{"formula": "CHCOH adsorbed on Ru(0001)", "xc": "detailed balance with unit sticking on r2SCAN+rVV10//rev-vdW-DF2", "remark": "the same calculation in rev-vdW-DF2 missed its lab check on binding energies", "log10(k_d/s⁻¹) for desorption at 200 °C": -23.8, "log10(k_d/s⁻¹) for desorption at 300 °C": -16.5, "log10(k_d/s⁻¹) for desorption at 400 °C": -11.4}
{"formula": "CH3CH2CH2CH3 on Mo(110)", "xc": "detailed balance with unit sticking on optB88-vdW//rev-vdW-DF2", "remark": "the same calculation in rev-vdW-DF2 missed its lab check on binding energies", "log10(k_d/s⁻¹) for desorption at 200 °C": 9.8, "log10(k_d/s⁻¹) for desorption at 300 °C": 10.8, "log10(k_d/s⁻¹) for desorption at 400 °C": 11.4}
{"formula": "Br2 adsorbed on Si-terminated tetragonal MoSi2(112)", "xc": "detailed balance with unit sticking on r2SCAN+rVV10//rev-vdW-DF2", "remark": "the same calculation in rev-vdW-DF2 missed its lab check on binding energies", "log10(k_d/s⁻¹) for desorption at 200 °C": -1.0, "log10(k_d/s⁻¹) for desorption at 300 °C": 1.7, "log10(k_d/s⁻¹) for desorption at 400 °C": 3.7}
{"formula": "SiH3F/C49-TiSi2(021) (Si-terminated, a < c < b)", "xc": "detailed balance with unit sticking on optB88-vdW//rev-vdW-DF2", "remark": "the same calculation in rev-vdW-DF2 missed its lab check on binding energies", "log10(k_d/s⁻¹) for desorption at 200 °C": 12.4, "log10(k_d/s⁻¹) for desorption at 300 °C": 12.9, "log10(k_d/s⁻¹) for desorption at 400 °C": 13.2}